With LAK, we obtain for Ti2ZrRuN4 (P-6m2) (fixed Ti2MoRuN4 cell) a density of states within about 0.2 eV of the Fermi energy of 0.610 states/eV per atom.

With PBEsol, we obtain for Re2GaC (C2/m) a density of states within about 0.2 eV of the Fermi energy of 0.537 states/eV per atom and an E − E(P63/mmc) of -14.72 meV per atom.

Calculations on Nb7Mo (P4/mmm) (-0.75% biaxial strain in the (110) plane) with PBEsol yield a density of states within about 0.2 eV of the Fermi energy of 1.231 states/eV per atom, an energy relative to the unstrained structure of 1.213 meV per atom and a direction-averaged in-plane stress σ_ip (positive for tension) of -1.370 GPa.

With PBEsol, we obtain for sodium ferrate(V) (Na3FeO4) (I4/mmm) (remark: not the ground state) a density of states within about 0.2 eV of the Fermi energy of 0.308 states/eV per atom, a spin polarisation in the vicinity of the Fermi level of -19.57 % and a maximum site-projected spin moment of 2.871 μB.

Calculations on cobalt monoboride (CoB) (Pnma) (applied [100]–[010] shear of +3%) with r²SCAN (remark: doubtful: the average over energy may be far from the value at the Fermi level itself, and can even change the other way) yield a density of states within about 0.2 eV of the Fermi energy of 0.188 states/eV per atom.

With PBEsol, we obtain for NbV2Sb (Ama2) a density of states within about 0.2 eV of the Fermi energy of 0.639 states/eV per atom, a modulus of rigidity (Hill average) of 86.36 GPa, a modulus of elasticity (Hill average) of 224.4 GPa, a Poisson's ratio from the Hill-averaged bulk and shear moduli of 0.299, a longitudinal sound speed in the polycrystalline material of 6.003 km s⁻¹ and a polycrystalline transverse sound velocity of 3.214 km s⁻¹.

With PBEsol, we obtain for Fe3Al2Si (P-3m1) (+1% biaxial strain parallel to (0001)) a density of states within about 0.2 eV of the Fermi energy of 0.914 states/eV per atom, a spin polarisation in the vicinity of the Fermi level of -37.79 %, a maximum site-projected spin moment of 0.393 μB and a direction-averaged in-plane stress σ_ip (positive for tension) of 4.676 GPa.

With HSE06, we obtain for Y2PtZn (P4/mmm) (fixed Y2NiZn cell) a density of states within about 0.2 eV of the Fermi energy of 0.455 states/eV per atom, a ⟨v_F⟩ of 5.419 10⁵ m/s, a modulus of rigidity (Hill average) of 46.96 GPa, a modulus of elasticity (Hill average) of 121.8 GPa, an elastic constant C11 of 164.0 GPa and an elastic constant C12 of 73.08 GPa.

Calculations on MnFe3Co3Pt (P4mm) with LDA (remark: not the ground state; doubtful) yield a density of states within about 0.2 eV of the Fermi energy of 1.172 states/eV per atom, a spin polarisation in the vicinity of the Fermi level of 25.62 %, a modulus of rigidity (Hill average) of 161.4 GPa, a modulus of elasticity (Hill average) of 396.0 GPa, an elastic constant C11 of 388.8 GPa and an elastic constant C12 of 179.9 GPa.

Calculations on Co4ZnSi3 (R3) (-2.4% biaxial strain in the (0001) plane) with r²SCAN yield a density of states within about 0.2 eV of the Fermi energy of 0.233 states/eV per atom, a spin polarisation in the vicinity of the Fermi level of -18.37 %, a maximum site-projected spin moment of 0.659 μB and a direction-averaged in-plane stress σ_ip (positive for tension) of -11.24 GPa.

Calculations on Mn2Co4AlGe (R-3m) with HSE06 yield a density of states within about 0.2 eV of the Fermi energy of 0.467 states/eV per atom, a spin polarisation in the vicinity of the Fermi level of -50.83 % and a maximum site-projected spin moment of 3.874 μB.

Calculations on TiV2W (Immm) (-3% biaxial strain in the (100) plane) with PBEsol yield a density of states within about 0.2 eV of the Fermi energy of 1.398 states/eV per atom, a ⟨v_F⟩ of 3.079 10⁵ m/s, an energy relative to the unstrained structure of 26.58 meV per atom and a direction-averaged in-plane stress σ_ip (positive for tension) of -9.637 GPa.

Calculations on Pt6NiBi (P4/mmm) with LDA yield a density of states within about 0.2 eV of the Fermi energy of 1.440 states/eV per atom, a spin polarisation in the vicinity of the Fermi level of -44.81 % and a maximum site-projected spin moment of 0.713 μB.

Calculations on In7Te (Fm-3m) (-0.8% axial strain in the [111] direction) with HSE06 (remark: doubtful) yield a density of states within about 0.2 eV of the Fermi energy of 0.393 states/eV per atom.

With r2SCAN+SOC, we obtain for Nb5W4Co (P4/mmm) (+1.5% biaxial strain parallel to (100)) (remark: not the ground state; doubtful) a density of states within about 0.2 eV of the Fermi energy of 0.705 states/eV per atom.

With r²SCAN, we obtain for scandium monotelluride (ScTe) (P63/mmc) (+0.75% biaxial strain parallel to (10-10)) a density of states within about 0.2 eV of the Fermi energy of 0.604 states/eV per atom, an energy relative to the unstrained structure of 0.913 meV per atom and a direction-averaged in-plane stress σ_ip (positive for tension) of 0.775 GPa.